Calculated properties

Task: estimate the DD-PBE0 on HSE06 geometries result for a defect pair of a C dopant on an O site and a Ti dopant on a Hf site in baddeleyite-type HfO$_{2}$ (charge +1, spin 1/2, on the O site with 3 Hf at a mean 2.08 Å, about C1 symmetry, nucleus: Hf with 7 O at 2.02 to 2.34 Å, 3.12 Å from the atom with the most spin) (remark: hardly checked against measurements for such a metal; this charge is never the stable one; the isotropic part lacks core polarization).
Answer: A$_{iso}$(¹⁷⁷Hf) 17.9 MHz and ¹⁷⁷Hf dipolar HFC A$_{dip}$ (A∥ = A$_{iso}$ + 2A_dip) 2.17 MHz

Task: estimate the HSE06 result for Ta on Hf's site next to Y on Zr's site in HfZrO4 [Pc] (polar orthorhombic phase, Hf and Zr in alternate (001) planes, charge +1, spin 1/2, about C1 symmetry, nucleus: Hf with 7 O at 2.09 to 2.26 Å, 2.11 Å from the atom with the most spin) (remark: a lower, rearranged state exists; the isotropic part lacks core polarization).
Answer: A$_{iso}$(¹⁷⁷Hf) -19.1 MHz and ¹⁷⁷Hf dipolar HFC A$_{dip}$ (A∥ = A$_{iso}$ + 2A_dip) -0.63 MHz